Cu2O(100) with a bridging OH density of 5.6 nm⁻², as a model of the native oxide on Cu, tricarbonyl(trimethylenemethane)ruthenium adsorbed on a full inhibitor layer of bis(dimethylamino)dimethylsilane (bound by SiMe2(NMe2)2 + H* → SiC4H12N* + C2H7N; 1.4 per nm²), 1.43 nm² cell; r²SCAN+rVV10 (remark: not checked against measurements); adsorption energy for molecular (undissociated) adsorption, negative if favorable -0.71 eV
Al1 Ni1 (space group Pm-3m), substitutional Ge impurity at the Al site (Ge_Al); RPBE + defect scattering theory (remark: not checked against measurements); specific residual resistivity (dilute limit) 0.690 μΩ cm per at.%
isolated Co adatom on Co(0001) with 0.25 ML of Bi substituted into the surface layer; RPBE (remark: the adatom is metastable, as it's lower once it enters or rearranges the surface; the added element's arrangement is assumed); shortest interatomic distance to Co at the equilibrium adsorption site (lowest in energy) 2.32 Å; height h at the preferred adsorption site, above the top atom of the clean surface 0.49 Å; Bader charge in the most favourable adsorption site -0.02 e; size of the adatom's Hirshfeld spin moment at its lowest-energy binding site 1.94 Bohr magnetons
Na interstitial in hydrogenated amorphous silicon nitride (a-SiN:H, 20 at.% H), Fermi level at mid-gap; PBEsol on r²SCAN geometries (remark: not checked against measurements; the glass is a bond-switching model; the guest binds to a flaw of the glass in some cells); most stable charge state 1 e
gas-phase dissociative ionization e⁻ + GeMe2(NH2)2 → GeMe(NH2)2 + CH3⁺ + 2 e⁻; B2GP-PLYP-D3(BJ)//ωB97X-D3(BJ) (remark: not checked against measurements); thermochemical onset at 0 K 13.06 eV
Si0.5Ge0.5(100)-(2×1) slab with every dimer atom bonded to a single F, etch step F(g) → F (on the site's own Si), with the surface's Si-Si parted (the first reaction of F• near the Si-Ge back bond of (*Ge)(*Si)SiF2; once the site has reacted with 1 F2), at a site where one Si atom starts bonded to F at 1.59, F at 1.59, Si at 2.34, Ge at 2.38 Å, 1.22 nm² cell; HSE06-D3(BJ)//r²SCAN+rVV10 with a ωB97M-V cluster correction (remark: not checked against measurements; one random arrangement of the alloy); reaction energy relative to the separated reactants -3.93 eV
*NH2 → *NH + *H on Al3Ti(110) (Al-terminated); r²SCAN+rVV10//rev-vdW-DF2 (remark: the same calculation in rev-vdW-DF2 missed its lab check); intrinsic activation energy of the surface step, from the adsorbed reactant 0.96 eV
wurtzite ZnO (space group P63mc), vacancy of O next to a vacancy of O, charge +1, spin 1/2, about C1 symmetry, nucleus: O with 4 Zn at 1.93 to 2.01 Å, 3.22 Å from the atom with the most spin; HSE06 (remark: this charge is never the stable one); net p-electron spin within the atom's projector augmented-wave sphere 0.020 electrons
near-interfacial (V_O + NH) defect in a-SiO2/a-InGaZnO4 heterostructure model 2, 2.3 Å into the amorphous InGaZnO4 from interface 1; HISS (remark: one site in one model; the defect moves or rebonds away from this site; an unsure charge correction; a lower structure may be missing; not checked against measurements); energy released on capture of a gas-phase NH radical (E_F = E_VBM + E_g in amorphous InGaZnO4) 4.45 eV
substitutional Si on the Co sublattice at the Σ5 (310)/[001] STGB in fluorite CoSi2, one antisite atom per 0.89 nm²; RPBE (remark: not checked against measurements; the host has moments that may be an artifact; the fracture surfaces are metastable); Rice-Wang change in work of separation per antisite atom, with the antisite atom left at its as-cleaved site (negative = embrittling) -0.71 eV
amorphous Ta2O5 with 4.7 OH per nm², reaction MoOCl4 → MoOCl3* + Cl* (with one of the surface's O pulled off it and onto the Mo), 1.27 nm² cell, gas at 10 Pa; transition-state theory on r²SCAN+rVV10 (remark: this method missed its lab check on sticking probabilities; a lower path may exist; includes a surface proton's move; one patch of a glass that a learned potential made; other bonds change too; the product can fall back, so it assumes a further step that takes 1 s; the slab has a lower form; with estimated vibrations); log10 of the net turnover frequency in s⁻¹ at 150 °C, neglecting competing reactions 2.7; log10 of the net turnover frequency in s⁻¹ at 250 °C, neglecting competing reactions 2.0; log10 of the net turnover frequency in s⁻¹ at 350 °C, neglecting competing reactions 0.6; log10 of the net turnover frequency in s⁻¹ at 450 °C, neglecting competing reactions -1.4
hydroxylated α-cristobalite SiO2(101) with 4.9 single silanols per nm², reaction O-H* + HfCp(NMe2)3 → O-Hf(C5H5)(NMe2)2* + HNMe2 (first ligand exchange), 1.63 nm² cell; HSE06-D3(BJ)//r²SCAN+rVV10 (remark: not checked against measurements); E_ads of the unreacted molecule (negative = bound) -1.16 eV; E_rxn (separated products vs. separated reactants) -1.67 eV; reaction energy from separated reactants to separated products, best site found -1.89 eV; reaction energy from separated reactants to adsorbed products, before desorption -2.25 eV; desorption energy of the gaseous product 0.58 eV